Computed values

The (010) surface of UCoNi (Imma) was studied in r²SCAN, where its r2SCAN-calculated adsorption energy E_ads for CH3 equals -0.13 eV.
orthorhombic Ni4Pr3As4 (107) (Immm, no. 71) was studied in r²SCAN, where its r2SCAN-calculated adsorption energy E_ads for CH3 equals 0.06 eV.
Within r²SCAN, monoclinic Ru3Sr2O8 (100) (C2/m, no. 12) (slab: large) is found to have a r2SCAN-calculated adsorption energy E_ads for CH3 of 0.91 eV.
Within r²SCAN, cubic GaNi2O4 (100) (Fd-3m, no. 227) is found to have a r2SCAN-calculated adsorption energy E_ads for CH3 of -0.17 eV.
The (100) surface of Y4Mg3Rh2 (P2/m) (slab: large) was studied in r²SCAN, where its r2SCAN-calculated adsorption energy E_ads for CH3 equals -0.13 eV.
The (112) surface of La3Rh7As4 (C2/m) was studied in r²SCAN, where its r2SCAN-calculated adsorption energy E_ads for CH3 equals 0.14 eV.
tetragonal Pd12Mn3Nb (114) (P4/mmm, no. 123) was studied in r²SCAN, where its r2SCAN-calculated adsorption energy E_ads for CH3 equals 0.78 eV.